Computed values

Task: estimate the PBEsol+U result for a sheet of ordered CrICl₀.₅Br₁.₅ (ε_biax = +1% in plane).
Answer: largest atomic spin magnetic moment 3.209 μB

Task: estimate the PBE+rVV10L+U result for CdMnTe2 (space group Cmmm) (-2% biaxial strain in the (100) plane).
Answer: largest atomic spin magnetic moment 4.515 μB

Task: estimate the LDA result for MnZnSSe (space group Cm).
Answer: largest atomic spin magnetic moment 4.543 μB

Q: What does PBEsol give for Ca₆CoNiTi₂O₁₂ (space group R32)?
A: The largest atomic spin magnetic moment is 2.459 μB.

Q: What does PBE+U give for MnZnCr3O8 (space group P63mc)?
A: The largest atomic spin magnetic moment is 4.430 μB.

Task: estimate the PBE+U result for RbV₃F₁₀ (space group Pmma).
Answer: largest atomic spin magnetic moment 1.900 μB

Q: What does PBE+U give for Ba₂CrSbO₆ (space group Fm3̄m)?
A: The largest atomic spin magnetic moment is 2.890 μB.

Q: What does HSEsol give for Ge₂VSbTe₅ (space group P3m1)?
A: The largest atomic spin magnetic moment is 2.103 μB.

Task: estimate the vdW-DF-cx result for cubic perovskite KNiF3 (space group Pm-3m) (+1.5% biaxial strain in the (001) plane).
Answer: largest atomic spin magnetic moment 1.551 μB
Measurements on unstrained KNiF3 (perovskite, Pm-3m) find an ordered moment of 1.9 μB (for Ni, neutron diffraction).

Task: estimate the PBE+U result for EuGa2Se4 (space group Cccm).
Answer: largest atomic spin magnetic moment 6.740 μB

Task: estimate the PBE result for Hf₄Mn₇Si₆ (space group Im3̄m).
Answer: largest atomic spin magnetic moment 2.090 μB

Q: What does LDA give for a sheet of Cu₂ReBr₆?
A: The largest atomic spin magnetic moment is 1.693 μB.

Task: estimate the LDA result for nickelous bromide (NiBr₂) (space group P3̄m1) (external pressure of 3 GPa).
Answer: largest atomic spin magnetic moment 1.266 μB
In the lab, NiBr2 (CdCl2 type, R-3m) at ambient pressure shows an ordered moment of 2 μB (for Ni).

Task: estimate the PBE+D3(BJ) result for Sr₃Co₂O₅Cl₂ (space group I4/mmm) (uniaxial strain ε = +0.75% along [110]) (remark: doubtful).
Answer: largest atomic spin magnetic moment 1.301 μB

Q: What does PBE give for CaMg₂Ni₉ (space group R3̄m)?
A: The largest atomic spin magnetic moment is 0.330 μB.

Q: What does HSE03 give for TiTaO4 (space group Cmmm)?
A: The largest atomic spin magnetic moment is 0.439 μB.

Task: estimate the r2SCAN result for Li₄Co₃OF₈ (space group Cm) ((100) in-plane biaxial strain of -1%).
Answer: largest atomic spin magnetic moment 2.619 μB, E(ε) − E(0) 1.148 meV atom⁻¹ and average in-plane stress (σxx + σyy)/2 (tensile > 0) -1.981 GPa

Task: estimate the HSE06 result for Sr₂ZrVO₆ (space group P4/mmm).
Answer: largest atomic spin magnetic moment 0.849 μB

Task: estimate the HSE06 result for WReTe₄ (space group P6̄m2) (external pressure of 0.5 GPa).
Answer: largest atomic spin magnetic moment 0.956 μB

Task: estimate the PBEsol result for Ca₂Mn₂N (space group P4/mmm) ((001) in-plane biaxial strain of -1%) (remark: doubtful: differences from other cells or methods may come from unequal k-meshes, smearings or other settings).
Answer: largest atomic spin magnetic moment 3.853 μB

Task: estimate the PBEsol result for HfNbTi2O8 (space group Cmm2).
Answer: largest atomic spin magnetic moment 0.217 μB

Q: What does r2SCAN give for cubic lanthanum iron oxide (remark: doubtful)?
A: The largest atomic spin magnetic moment is 3.720 μB.
Measurements on LaFeO3 (orthorhombic perovskite, Pnma) find an ordered moment of 4.4 μB (for Fe, neutron diffraction).

Q: What does PBE give for YCr₉Si₂ (space group I4₁/amd)?
A: The largest atomic spin magnetic moment is 0.000 μB.

Q: What does r2SCAN give for suzukiite (BaVSi₂O₇)?
A: The largest atomic spin magnetic moment is 1.060 μB.